Formula & Functional & Remark & Activation barrier from the adsorbed reactant [eV] \\
\hline
the reaction TiHNCl* → TiHN* + Cl* on N/Ti-terminated TiN(100) & optB88-vdW//rev-vdW-DF2 & the same calculation in rev-vdW-DF2 missed its lab check & 1.33 \\